At the r2SCAN level, monoclinic Mg₈RhBi₂ (C2/m) shows an imaginary part of the dielectric constant due to interband transitions at 0.5 eV of 26, an imaginary part of the dielectric constant due to interband transitions at 0.75 eV of 20, an imaginary part of the dielectric constant due to interband transitions at 1 eV of 28, an imaginary part of the dielectric constant due to interband transitions at 1.25 eV of 32, an imaginary part of the dielectric constant due to interband transitions at 1.5 eV of 27 and an imaginary part of the dielectric constant due to interband transitions at 2 eV of 23.

According to r2SCAN, Ca2Au2Ga (C2/m) has an imaginary part of the dielectric constant due to interband transitions at 3 eV of 7.5 and an imaginary part of the dielectric constant due to interband transitions at 5 eV of 5.5.

According to r2SCAN, orthorhombic Sc₂ZrSe (Cmcm) has an imaginary part of the dielectric constant due to interband transitions at 3 eV of 11 and an imaginary part of the dielectric constant due to interband transitions at 5 eV of 6.9.

According to r2SCAN, MgAu5Zn (P4/mmm) has an imaginary part of the dielectric constant due to interband transitions at 3 eV of 6.8 and an imaginary part of the dielectric constant due to interband transitions at 5 eV of 4.5.

According to r2SCAN+rVV10, Ba2TiSeS3 (Immm) has an imaginary part of the dielectric constant due to interband transitions at 0.5 eV of 3.4, an imaginary part of the dielectric constant due to interband transitions at 0.75 eV of 2.1, an imaginary part of the dielectric constant due to interband transitions at 1 eV of 1.4, an imaginary part of the dielectric constant due to interband transitions at 1.25 eV of 2.4, an imaginary part of the dielectric constant due to interband transitions at 1.5 eV of 5.2 and an imaginary part of the dielectric constant due to interband transitions at 2 eV of 14.

At the r2SCAN level, tetragonal YZrRu₂ (P4/mmm) shows an imaginary part of the dielectric constant due to interband transitions at 3 eV of 16 and an imaginary part of the dielectric constant due to interband transitions at 5 eV of 10.

According to r2SCAN+rVV10, rhombohedral vanadium disulfide (VS₂) (R3̄m) has an imaginary part of the dielectric constant due to interband transitions at 3 eV of 4.8 and an imaginary part of the dielectric constant due to interband transitions at 5 eV of 11.

At the r2SCAN+rVV10 level, orthorhombic Sr₅Cd₂Sb₅F (Cmcm) shows an imaginary part of the dielectric constant due to interband transitions at 3 eV of 16 and an imaginary part of the dielectric constant due to interband transitions at 5 eV of 6.6.

According to r2SCAN, K2Pd3As (R-3m) has an imaginary part of the dielectric constant due to interband transitions at 0.5 eV of 9.2, an imaginary part of the dielectric constant due to interband transitions at 0.75 eV of 26, an imaginary part of the dielectric constant due to interband transitions at 1 eV of 16, an imaginary part of the dielectric constant due to interband transitions at 1.25 eV of 10, an imaginary part of the dielectric constant due to interband transitions at 1.5 eV of 13 and an imaginary part of the dielectric constant due to interband transitions at 2 eV of 10.

According to r2SCAN, Ta5AlB2 (I4/mcm) has an imaginary part of the dielectric constant due to interband transitions at 0.5 eV of 59, an imaginary part of the dielectric constant due to interband transitions at 0.75 eV of 40, an imaginary part of the dielectric constant due to interband transitions at 1 eV of 30, an imaginary part of the dielectric constant due to interband transitions at 1.25 eV of 26, an imaginary part of the dielectric constant due to interband transitions at 1.5 eV of 23 and an imaginary part of the dielectric constant due to interband transitions at 2 eV of 20.

At the r2SCAN level, hexagonal Sc₃ZnAl₃Ge₂ (P6̄2m) shows an imaginary part of the dielectric constant due to interband transitions at 0.5 eV of 24, an imaginary part of the dielectric constant due to interband transitions at 0.75 eV of 29, an imaginary part of the dielectric constant due to interband transitions at 1 eV of 27, an imaginary part of the dielectric constant due to interband transitions at 1.25 eV of 30, an imaginary part of the dielectric constant due to interband transitions at 1.5 eV of 25 and an imaginary part of the dielectric constant due to interband transitions at 2 eV of 31.

According to r2SCAN, hexagonal Y₃RhAu₂In₃ (P6̄2m) has an imaginary part of the dielectric constant due to interband transitions at 0.5 eV of 27, an imaginary part of the dielectric constant due to interband transitions at 0.75 eV of 36, an imaginary part of the dielectric constant due to interband transitions at 1 eV of 25, an imaginary part of the dielectric constant due to interband transitions at 1.25 eV of 19, an imaginary part of the dielectric constant due to interband transitions at 1.5 eV of 14 and an imaginary part of the dielectric constant due to interband transitions at 2 eV of 22.

At the r2SCAN level, Zn6GaAl5 (Cmmm) shows an imaginary part of the dielectric constant due to interband transitions at 3 eV of 9.2 and an imaginary part of the dielectric constant due to interband transitions at 5 eV of 1.3.

At the r2SCAN level, MgCu3 (P63/mmc) shows an imaginary part of the dielectric constant due to interband transitions at 3 eV of 6.1 and an imaginary part of the dielectric constant due to interband transitions at 5 eV of 4.9.

According to r2SCAN, orthorhombic AcMgPtZn₂ (Imm2) has an imaginary part of the dielectric constant due to interband transitions at 3 eV of 9.1 and an imaginary part of the dielectric constant due to interband transitions at 5 eV of 4.2.

According to r2SCAN, tetragonal Y₅In (P4/mmm) has an imaginary part of the dielectric constant due to interband transitions at 0.5 eV of 32, an imaginary part of the dielectric constant due to interband transitions at 0.75 eV of 26, an imaginary part of the dielectric constant due to interband transitions at 1 eV of 28, an imaginary part of the dielectric constant due to interband transitions at 1.25 eV of 26, an imaginary part of the dielectric constant due to interband transitions at 1.5 eV of 23 and an imaginary part of the dielectric constant due to interband transitions at 2 eV of 14.

According to r2SCAN, Ta3GeB2 (P63/mmc) has an imaginary part of the dielectric constant due to interband transitions at 0.5 eV of 21, an imaginary part of the dielectric constant due to interband transitions at 0.75 eV of 25, an imaginary part of the dielectric constant due to interband transitions at 1 eV of 29, an imaginary part of the dielectric constant due to interband transitions at 1.25 eV of 22, an imaginary part of the dielectric constant due to interband transitions at 1.5 eV of 24 and an imaginary part of the dielectric constant due to interband transitions at 2 eV of 23.

At the r2SCAN level, hexagonal Y₃PtAl₃Si₂ (P6̄2m) shows an imaginary part of the dielectric constant due to interband transitions at 0.5 eV of 28, an imaginary part of the dielectric constant due to interband transitions at 0.75 eV of 11, an imaginary part of the dielectric constant due to interband transitions at 1 eV of 11, an imaginary part of the dielectric constant due to interband transitions at 1.25 eV of 20, an imaginary part of the dielectric constant due to interband transitions at 1.5 eV of 19 and an imaginary part of the dielectric constant due to interband transitions at 2 eV of 20.

According to r2SCAN, cubic MgHfIrZn (F4̄3m) has an imaginary part of the dielectric constant due to interband transitions at 3 eV of 16 and an imaginary part of the dielectric constant due to interband transitions at 5 eV of 10.

According to r2SCAN+rVV10, cubic BaRh₄Sb₁₂ (Im3̄) has an imaginary part of the dielectric constant due to interband transitions at 0.5 eV of 32, an imaginary part of the dielectric constant due to interband transitions at 0.75 eV of 11, an imaginary part of the dielectric constant due to interband transitions at 1 eV of 13, an imaginary part of the dielectric constant due to interband transitions at 1.25 eV of 9.4, an imaginary part of the dielectric constant due to interband transitions at 1.5 eV of 10 and an imaginary part of the dielectric constant due to interband transitions at 2 eV of 29.

According to r2SCAN, orthorhombic HfNb₂Sb (Cmcm) has an imaginary part of the dielectric constant due to interband transitions at 3 eV of 17 and an imaginary part of the dielectric constant due to interband transitions at 5 eV of 11.

At the r2SCAN level, Ti6P2O (C2/m) shows an imaginary part of the dielectric constant due to interband transitions at 3 eV of 13 and an imaginary part of the dielectric constant due to interband transitions at 5 eV of 8.6.

At the r2SCAN level, NiPd2Zn3 (P4/mmm) shows an imaginary part of the dielectric constant due to interband transitions at 3 eV of 7.9 and an imaginary part of the dielectric constant due to interband transitions at 5 eV of 7.0.

At the r2SCAN level, monoclinic Sr₃Zn₂Si₄ (C2/m) shows an imaginary part of the dielectric constant due to interband transitions at 3 eV of 13 and an imaginary part of the dielectric constant due to interband transitions at 5 eV of 6.9.

At the r2SCAN level, Sc3Hf2Cu3 (Immm) shows an imaginary part of the dielectric constant due to interband transitions at 0.5 eV of 79, an imaginary part of the dielectric constant due to interband transitions at 0.75 eV of 45, an imaginary part of the dielectric constant due to interband transitions at 1 eV of 28, an imaginary part of the dielectric constant due to interband transitions at 1.25 eV of 22, an imaginary part of the dielectric constant due to interband transitions at 1.5 eV of 20 and an imaginary part of the dielectric constant due to interband transitions at 2 eV of 14.

According to r2SCAN, hexagonal ZnZr₄N₂S (P6̄m2) has an imaginary part of the dielectric constant due to interband transitions at 3 eV of 11 and an imaginary part of the dielectric constant due to interband transitions at 5 eV of 4.4.

At the r2SCAN level, Ca3Rh3Ge8 (C2/m) shows an imaginary part of the dielectric constant due to interband transitions at 3 eV of 14 and an imaginary part of the dielectric constant due to interband transitions at 5 eV of 9.0.

At the r2SCAN level, monoclinic Sr₂AuGa (P2₁/m) shows an imaginary part of the dielectric constant due to interband transitions at 3 eV of 5.6 and an imaginary part of the dielectric constant due to interband transitions at 5 eV of 5.0.

According to r2SCAN, orthorhombic Sc₂Cu₂Sn (Cmmm) has an imaginary part of the dielectric constant due to interband transitions at 3 eV of 13 and an imaginary part of the dielectric constant due to interband transitions at 5 eV of 9.1.

According to r2SCAN, tetragonal Zr₃Co₂Pd (P4/mmm) has an imaginary part of the dielectric constant due to interband transitions at 0.5 eV of 72, an imaginary part of the dielectric constant due to interband transitions at 0.75 eV of 64, an imaginary part of the dielectric constant due to interband transitions at 1 eV of 37, an imaginary part of the dielectric constant due to interband transitions at 1.25 eV of 23, an imaginary part of the dielectric constant due to interband transitions at 1.5 eV of 17 and an imaginary part of the dielectric constant due to interband transitions at 2 eV of 17.

According to r2SCAN, monoclinic BaCuZnP₂ (C2/m) has an imaginary part of the dielectric constant due to interband transitions at 3 eV of 9.0 and an imaginary part of the dielectric constant due to interband transitions at 5 eV of 10.

According to r2SCAN+rVV10, rhombohedral Sb₄Te₂S (R3̄m) has an imaginary part of the dielectric constant due to interband transitions at 0.5 eV of 20, an imaginary part of the dielectric constant due to interband transitions at 0.75 eV of 21, an imaginary part of the dielectric constant due to interband transitions at 1 eV of 17, an imaginary part of the dielectric constant due to interband transitions at 1.25 eV of 20, an imaginary part of the dielectric constant due to interband transitions at 1.5 eV of 23 and an imaginary part of the dielectric constant due to interband transitions at 2 eV of 36.